DFT results

1. C on Si's site near the interface of SiO2 on the polar faces of 4H-SiC, 0.9 Å into the amorphous SiO2 from interface 2, the C face, (000-1), of 4H-SiC against SiO2, at a site bonded to 1 C + 3 O: DFT-HSE06 (remark: one site in one model; one charge is only metastable; this method missed its lab check) transition level above valence band of amorphous SiO2 (0/-2) 6.78 eV, transition level below conduction band of amorphous SiO2 (0/-2) 0.69 eV, transition level above valence band of 4H-SiC (-1/-2) 3.84 eV, transition level below conduction band of 4H-SiC (-1/-2) -0.71 eV, transition level above valence band of amorphous SiO2 (-1/-2) 6.15 eV, transition level below conduction band of amorphous SiO2 (-1/-2) 1.32 eV
2. a Ge vacancy near the interface of SiO2 on Si0.5Ge0.5(001) strained to Si, 9.0 Å into the Si0.5Ge0.5 from interface 2, at a site bonded to 2 Ge + 2 Si: DFT-HSE06 (remark: one site in one model; a nearby site is lower; a lower state of another sort isn't counted; not converged with the cell's size; this method missed its lab check) transition level above valence band of amorphous SiO2 (-1/-2) 5.11 eV, transition level below conduction band of amorphous SiO2 (-1/-2) 2.36 eV
3. interstitial H near the interface of SiO2 on Si(001) under 1.5% biaxial compression, 1.4 Å into the amorphous SiO2 from interface 1, bonded to 1 Si at charge +1, bonded to 1 O at charge -1: DFT-HSE06 (remark: one site in one model; one charge is only metastable; its rebonding leaves an atom further out short of a bond; the H stays a proton, with its electrons on the stack's own atoms; this method missed its lab check) transition level above valence band of amorphous SiO2 (+1/-1) 4.89 eV, transition level below conduction band of amorphous SiO2 (+1/-1) 2.59 eV, transition level above valence band of Si (0/-1) 1.07 eV, transition level below conduction band of Si (0/-1) -0.13 eV, transition level above valence band of amorphous SiO2 (0/-1) 4.69 eV, transition level below conduction band of amorphous SiO2 (0/-1) 2.78 eV